{"compound": "orthorhombic TiNbO4", "space_group": "Cmmm, no. 65", "system": "(100) surface plane, 13.2 Å thick film", "method": "PET-OMat-S (machine-learned potential)", "surface energy [J m-2]": 0.5}
{"compound": "rhombohedral Cd5SeTe4", "space_group": "R3m, no. 160", "system": "(010) surface plane, 4.5 Å thick film", "method": "DFT-LDA", "remark": "doubtful: it includes the strain energy of another functional's geometry", "surface energy [J m-2]": 0.3}
{"compound": "MgNiO2", "space_group": "R-3m", "system": "neutral O vacancy, 28-atom cell, from the pure elements", "method": "DFT-LDA", "remark": "doubtful: it includes the strain energy of another functional's geometry", "defect formation energy [eV]": 4.5}
{"compound": "Al2Cu", "space_group": "P-3m1", "method": "PBEsol+D3", "density of states within about 0.2 eV of the Fermi energy [states/eV per atom]": 0.269, "⟨v_F⟩ [10⁵ m/s]": 9.381}
{"compound": "CaMoO4", "system": "(001) film, about 8 Å thick, with Se for the outermost O", "method": "HSE06@PBE", "computed E_g [eV]": 2.1}
{"compound": "SrTiO3", "space_group": "P4/mmm", "system": "N substituting for O (site 2 of 2), under +1% of biaxial strain in the (001) plane, 16.7% N", "method": "GGA-PBEsol", "cell spin magnetic moment [μB]": 0.977, "largest local spin magnetic moment μ_spin [μB]": 0.511}
{"compound": "Nb4C2PS", "space_group": "P-6m2", "system": "B substituting for C, under +2.4% of biaxial strain in the (0001) plane, 1 in 8", "method": "GGA-PBE", "ΔE_sub [eV]": -0.3}
{"compound": "WMoSe4", "space_group": "P-3m1", "system": "Bi substituting for Se (site 2 of 4), 12.5% Bi", "method": "PBE+D3(BJ)", "remark": "doubtful", "cell spin magnetic moment [μB]": 0.140, "largest local spin magnetic moment μ_spin [μB]": 0.109}
{"compound": "ZB indium arsenide", "system": "neutral indium vacancy (V_In), 32-atom simulation cell, As-rich chemical potentials", "method": "MACE-MPA-0+D3(BJ) (machine-learned potential)", "defect formation energy [eV]": 1.5}
{"compound": "BiSb3S3Te3", "system": "Sn substituting for Sb (site 2 of 3) in a sheet, 1 in 6", "method": "LAK", "remark": "doubtful: it includes the strain energy of another functional's geometry", "ΔE_sub [eV]": -0.1}
{"compound": "alpha-NaAlO2", "space_group": "R-3m", "system": "(11-20) surface, 4.3 Å film", "method": "optB86b-vdW", "CBM depth below vacuum [eV]": 2.6}
{"compound": "wurtzite aluminum nitride", "system": "oxygen-for-nitrogen substitution (O_N), O doping level: 2.78%", "method": "GGA-PBEsol", "cell parameter a [angstrom]": 3.118, "lattice constant c [angstrom]": 4.998, "mean distance between the dopant and its 4 nearest neighbours [angstrom]": 1.952, "relative change in mean atomic volume [%]": 0.582}
{"compound": "orthorhombic TiV3O8", "space_group": "Cmmm, no. 65", "system": "nitrogen-for-oxygen substitution (N_O) (site 1 of 3), 1 in every 16 substituted", "method": "GGA-PBE", "cell parameter a [angstrom]": 6.443, "unit cell dimension b [angstrom]": 6.702, "lattice constant c [angstrom]": 5.776, "mean distance between the dopant and its 3 nearest neighbours [angstrom]": 1.894, "relative change in mean atomic volume [%]": 2.564}
{"compound": "wurtzite magnesium telluride", "space_group": "P63mc, no. 186", "system": "neutral lithium interstitial defect (Li_i), 36-atom host supercell", "method": "PBE+D3(BJ)", "remark": "doubtful", "cell spin magnetic moment [μB]": 0.499, "largest local spin magnetic moment μ_spin [μB]": 0.097}
{"compound": "arsenic triselenide", "system": "free-standing 2D crystal", "method": "GGA-PBEsol", "VBM depth below vacuum [eV]": 5.2}
{"compound": "orthorhombic In2Ga3P5", "space_group": "Imm2, no. 44", "system": "(100) surface plane, 8.0 Å thick film", "method": "PBE0@PBE", "VBM depth below vacuum [eV]": 6.1}
{"compound": "trigonal Mg4STe3", "space_group": "P3m1, no. 156", "system": "arsenic-for-tellurium substitution (As_Te) (site 3 of 3), 1 in every 12 substituted", "method": "GGA-PBE", "cell parameter a [angstrom]": 4.424, "lattice constant c [angstrom]": 14.59, "mean distance between the dopant and its 4 nearest neighbours [angstrom]": 2.610, "relative change in mean atomic volume [%]": -1.476}
{"compound": "2H-tungsten diselenide", "system": "neutral tungsten vacancy (V_W), +2.4% biaxial (0001) strain, 24-atom supercell, Se-rich conditions", "method": "optB88-vdW", "remark": "doubtful: it includes the strain energy of another functional's geometry", "defect formation energy [eV]": 2.7}
{"compound": "rhombohedral Ag2Al5", "space_group": "R-3m, no. 166", "method": "SevenNet-0 (machine-learned potential)", "compression modulus [GPa]": 86}
{"compound": "CoFe", "system": "(110)-oriented film, thickness ≈ 10 Å, Pt substituted for the outermost Fe", "method": "GGA-PBEsol", "WF [eV]": 5.5}
{"compound": "CdHgTe2", "space_group": "P-4m2", "method": "GGA-PBE", "excess enthalpy over a mechanical mixture of F-43m CdTe and F-43m HgTe [meV per atom]": 4.477}
{"compound": "CuPt-ordered InAlP2", "space_group": "R3m, no. 160", "system": "neutral indium vacancy (V_In), 28-atom host supercell", "method": "GGA-PBE", "average outward breathing displacement of the defect's nearest neighbours [angstrom]": -0.242, "maximum host-atom displacement Δr_max [angstrom]": 0.386}
{"compound": "hexagonal GaBNAs", "space_group": "P-6m2, no. 187", "method": "MACE-MPA-0+D3(BJ) (machine-learned potential)", "atomic volume [Å³/atom]": 15}
{"compound": "SnSb2Se2Te2", "space_group": "Cm", "method": "rVV10", "atomic volume [Å³/atom]": 31}
{"compound": "coesite (silica)", "space_group": "C2/c, no. 15", "system": "boron-for-silicon substitution (B_Si) (site 2 of 2), 1 in every 8 substituted", "method": "SevenNet-0 (machine-learned potential)", "ΔE_sub [eV]": 4.0}
{"compound": "K4Na4SiGe3As8", "space_group": "C2", "method": "GGA-PBE", "computed E_g [eV]": 0.7}
{"compound": "monoclinic Ge2SSe", "space_group": "Pm, no. 6", "system": "free-standing 2D crystal, 1 ML", "method": "rev-vdW-DF2", "nearest-neighbor distance averaged over all atoms [angstrom]": 2.468, "thickness between the outermost atoms [angstrom]": 2.502, "cell parameter a [angstrom]": 3.836, "unit cell dimension b [angstrom]": 4.266}
{"compound": "B33 ZrPt", "system": "(001) surface plane, 8.5 Å thick film", "method": "GGA-PBEsol", "WF [eV]": 4.2}
{"compound": "orthorhombic Ti3IrSi4", "space_group": "Pmc21, no. 26", "method": "GGA-PBE", "density of states within about 0.4 eV of the Fermi energy [states/eV per atom]": 0.574}
{"compound": "rhombohedral HgZnS2", "space_group": "R3m, no. 160", "system": "(11-20) surface plane, 7.9 Å thick film", "method": "HSE06@PBE", "computed smallest direct gap [eV]": 2.379}
{"compound": "trigonal W2Mo", "space_group": "P-3m1, no. 164", "system": "(10-10) surface plane, 11.6 Å thick film", "method": "GGA-PBEsol", "nearest-neighbor distance averaged over all atoms [angstrom]": 2.622, "film thickness (nucleus to nucleus) [angstrom]": 9.938, "shortest interatomic distance d_min [angstrom]": 2.537}
{"compound": "cubic cadmium oxide", "space_group": "Fm-3m, no. 225", "system": "(001) surface plane, 4.7 Å thick film", "method": "PET-OMAD-S (machine-learned potential)", "surface energy [J m-2]": 0.6, "experimental value": "CdO (Fm-3m): mean surface energy = 0.5 J/m² (rough surface enthalpy from heat of dissolution of powder, heat of solution calorimetry)"}